Calculated properties

gas-phase DEA reaction IrOI + e⁻ → IrI⁻ + O; r2SCAN-D4//ωB97X-D3(BJ) (remark: not checked against measurements; a ground state's spin is unsure); thermochemical threshold energy at 0 K: 3.24 eV
conversion of adsorbed MoO<sub>2</sub>Br<sub>2</sub> and adsorbed boron into adsorbed MoO<sub>2</sub>Br and adsorbed BBr on Mo(321); r2SCAN+rVV10//rev-vdW-DF2 (remark: this method puts whole depositions too far uphill); reaction energy (each species adsorbed separately): 0.55 eV
product complex of the vapor-phase ligand redistribution MoF5 + AlCl3 → MoClF4 + AlCl2F, doublet state; ωB97M-V//ωB97X-D3(BJ) (ωB97X-V for some structures) (remark: not checked against measurements); enthalpy at 298 K relative to the separated reactants: -177.9 kJ/mol
the gas-phase reaction Cu(acac)(PF3) → Cu(acac) + PF3, acac: acetylacetonato; r2SCAN-D4//PBE0-D3(BJ) (remark: this method missed its lab check); bond dissociation enthalpy at 298 K: 174.9 kJ/mol
gas-phase dissociative ionization e⁻ + ZnCl(OEt) → ZnCl + OEt⁺ (rearranged) + 2 e⁻; CCSD(T)//ωB97X-D3(BJ) (remark: not checked against measurements); thermochemical threshold energy at 0 K: 10.06 eV
MeSO3H adsorbed on bare W(110), coverage 0.88 × 10¹⁴ cm⁻², molecular state; r2SCAN+rVV10 (remark: this method missed its lab check; at best metastable, as a reacted form is lower in r2SCAN+rVV10); adsorption energy (negative if bound): -1.20 eV
isolated neutral Cu–W atom pair, lowest electronic state found, relative to the separated-atom limit; scalar-relativistic Hartree-Fock (remark: not checked against measurements); interaction energy (0.35 Å apart): 7594.9 eV; interaction energy (0.4 Å apart): 5112.3 eV; interaction energy (0.45 Å apart): 3567.7 eV; interaction energy (0.5 Å apart): 2558.1 eV; interaction energy (0.6 Å apart): 1366.5 eV; interaction energy (0.7 Å apart): 738.4 eV
clean Ir(111) surface, surface Ir atom (bonded to 9 Ir, and to C of the adsorbate; 0.1 Å above the adsorbate-free surface's top heavy atom; one of 2 alike) beside intact adsorbed CpH, surface concentration Γ = 0.98 nm⁻²; r2SCAN on r2SCAN+rVV10 geometries; Bader charge of Ir (ground state): 0.06 e; Bader charge of Ir (with the core hole, counting its charge): -0.12 e
tBuCOOH adsorbed on bare Cu2O(111), coverage 0.81 × 10¹⁴ cm⁻², molecular state; r2SCAN+rVV10; adsorption energy (negative if bound): -1.76 eV
gas-phase reaction SiH2Br2 → SiBr2 + H2; r2SCAN-D4//PBE0-D3(BJ) (remark: the same calculation in ωB97M-V missed its lab check); activation enthalpy at 298 K (one step): 273.7 kJ/mol
otherwise bare Si(001)-(2×1), reaction SiH2* → Si* + H2(g) (elimination from an adsorbed fragment; the group's H leaves with one of its own H atoms) bridging the two atoms of one dimer (Si and Si), 2.36 nm² surface cell; rev-vdW-DF2//r2SCAN+rVV10 (remark: not checked against measurements; a higher saddle may lie on the way); activation barrier: 1.51 eV; reverse barrier (from the adsorbed products): 0.16 eV; overall barrier (largest rise from any state to a later one, desorption included): 1.56 eV
gas-phase ion-pair formation e⁻ + 1-C6H12 → nPr⁺ (rearranged) + allyl⁻ + e⁻, parent molecule: 1-hexene, allyl: allyl radical; PBE0-D3(BJ)//ωB97X-D3(BJ) (remark: not checked against measurements); thermochemical threshold energy at 0 K: 9.76 eV